Within diffusion Monte Carlo on cohesion (with LDA's fixed nodes), Si3PCl (Pmn21) is found to have an E$_{coh}$ (DMC) of 4.13 eV per atom.